Computed values

Formula	Symmetry	Case	Method	Surface energy [J/m²]
Nb<sub>4</sub>V<sub>2</sub>C<sub>3</sub> (niobium vanadium carbide)	P31m, trigonal	(10-10) slab, 18.2 Å thick film	r²SCAN+rVV10	3.5